Computed values

compound	symmetry	system	method	remark	rhodium-103 principal hyperfine constant smallest in magnitude [MHz]	¹⁰³Rh principal hyperfine coupling of intermediate magnitude [MHz]	principal component of the ¹⁰³Rh A tensor largest in absolute value [MHz]	core-polarization part of the isotropic ¹⁰³Rh hyperfine coupling [MHz]
rutile TiO2	P42/mnm	Rh on Ti's site, charge 0, spin 1/2, about C2h symmetry, nucleus: Rh with 6 O at 1.95 to 2.00 Å, part of the defect and with the most spin	HSE06	transition-metal guests' couplings missed their lab check; the orbital term is left out, and may be large	16.2	17.6	83.6	13.9